Computed values

## La2PtSi2 (C2/m), neutral V_Si defect (9-fold site), 30-atom cell, from the pure elements
r2SCAN results
ΔEf: 2.3 eV

## SrBPO5 (P3_121), neutral V_O defect (next to 1 B and 1 P), 24-atom cell, from the pure elements
MACE-MPA-0 (machine-learned potential) results
ΔEf: 5.4 eV

## In7P5As2 (P1), neutral V_In defect (site 5 of 7), 28-atom cell, from the pure elements
r2SCAN results
ΔEf: 4.4 eV

## SrPt2Zn4 (P4_2/mnm), neutral Sr_i defect, 28-atom cell, from the pure elements
r2SCAN results
ΔEf: 3.6 eV

## Al6AsSb5 (Pmm2), neutral V_Sb defect (site 2 of 3), 48-atom cell, from the pure elements
r2SCAN+SOC results
remark: doubtful: it includes the strain energy of another functional's geometry
ΔEf: 3.9 eV

## GeSi4C2 (Cm), neutral Si vacancy (site 4 of 8), 42-atom cell, from the pure elements
optB88-vdW results
remark: doubtful: it includes the strain energy of another functional's geometry
ΔEf: -0.6 eV

## Sc3In3Al2N8 (P3m1), neutral V_In defect, 32-atom cell, from the pure elements
MACE-MPA-0 (machine-learned potential) results
ΔEf: 4.3 eV

## Sc6PtSe2 (P-62m), neutral Sc vacancy (11-fold site), 27-atom cell, from the pure elements
PET-OMat-S (machine-learned potential) results
ΔEf: 0.8 eV